Calculated properties

According to DFT-r2SCAN, La3Mg2Ga (P-3m1, trigonal) has a lowest optical phonon at the zone centre (negative if imaginary) of 49.61 cm⁻¹.
According to DFT-r2SCAN, Y6BiO12 (R-3, rhombohedral) has a density of states within about 0.4 eV of the Fermi level of 0.577 states/eV per atom.
According to DFT-r2SCAN, Y4ZrNbZn6 (C2/m, monoclinic) (remark: without LO-TO splitting) has a highest zone-center phonon of 195 cm-1.
At the DFT-HSE06 level, CdAlBiSe (R3m, rhombohedral) shows a calculated smallest direct gap of 0.356 eV.
At the DFT-PBEsol level, Cs3RbAu2AsP (Pm, monoclinic) shows an electron effective mass of 0.38 m_e.
At the HSE06+D3(BJ) level, SnSTe (P6_3mc, hexagonal) (remark: without LO-TO splitting) shows a highest zone-center phonon of 300 cm-1.
At the OFR2 level, tungsten mononitride (Pnma, orthorhombic) shows a density of states within about 0.2 eV of the Fermi level of 0.432 states/eV per atom and an energy relative to the WC type structure of -101.0 meV/atom.
According to DFT-HSE06, Pb2AlNbO6 (Pmm2, orthorhombic) has a calculated band gap of 2.92 eV.
According to DFT-HSE06, Ca2Ag3AuIn2 (P-4m2) has a formation energy of -0.38 eV/atom.
According to DFT-r2SCAN, HgIn2Se2 (R-3m, rhombohedral) has an electron effective mass of 0.14 m_e.
According to PET-OMat-S (machine-learned potential), InGa2Al2N5 (R3m, rhombohedral) has a lowest optical phonon at the zone centre (negative if imaginary) of 72.12 cm⁻¹, a mean lattice thermal conductivity at 300 K of 70.18 W/(m K), a lattice thermal conductivity across the c axis at 300 K of 89.72 W/(m K) and a mean lattice thermal conductivity at 300 K with a single isotope of each element of 75.18 W/(m K).
At the PET-OMat-S (machine-learned potential) level, PbAl2S4 (I422, tetragonal) shows a bulk modulus of 37 GPa.